Computed values

CaCr₂S₄ (No. 10) (uud state) was studied in AM05, where its magnetic moment equals 0.3 μ_B/atom.

MgGaSiN3 (Cc) was studied in HSE, where its computed electronic band gap equals 5.0 eV.